First-principles data

1. Al8C3N4 (R-3m), substitutional H on the N site (site 2 of 2), 1 of 12 replaced: HSE06 hybrid DFT substitution energy 4.79 eV
2. Ca3Cu4 (R-3), substitutional Ag on the Cu site (site 1 of 3), 1 of 16 replaced: WC density of states within about 0.4 eV of the Fermi level 0.468 states/eV per atom
3. MgYSn2 (P4/mmm), neutral Mg-on-Sn antisite, 32 atoms per supercell: r2SCAN meta-GGA mean outward shift of the defect site's first shell of neighbours -0.021 Å, largest shift of a host atom 0.179 Å
4. Pd8AgTe2(100) surface (C2/m), thickness t = 13.8 Å: GGA-PBEsol surface energy 0.82 J/m2
5. WRh3 (P63/mmc), substitutional Ni on the W site, 1 of 6 replaced: r2SCAN meta-GGA lattice constant a 5.446 Å, lattice constant c 4.338 Å, mean distance from the doped site to its 12 nearest neighbours 2.707 Å, change in volume per atom -0.809 %
6. C (Fd-3m), neutral single vacancy, 54-atom cell, chemical potentials of the pure elements: DFT-LDA (remark: doubtful: it includes the strain energy of another functional's geometry) formation energy 6.54 eV; vs experiment: C (graphite, P63/mmc): vacancy formation energy 7 eV
7. BaCu2Ga5(010) surface (Immm), thickness t = 10.6 Å: r2SCAN meta-GGA surface energy 0.92 J/m2
8. 2H-CuAlO2: BEEF-vdW calculated band gap 2.09 eV
9. ThP2S6 (P42/m), (100) surface, 13.9 Å film: GGA-PBEsol surface energy 0.28 J/m2
10. Rb2NiCl5(100) surface (I4mm), thickness t = 17.6 Å: r2SCAN+rVV10 net magnetic moment 0.12 μB/atom
11. SbAlTe3(010) surface (P21/m), thickness t = 6.1 Å: HSE12s calculated band gap 1.41 eV
12. HfTiS2Se2 (P3m1), As substituting for S (site 2 of 4), 1 in 12: rVV10 substitution energy 2.59 eV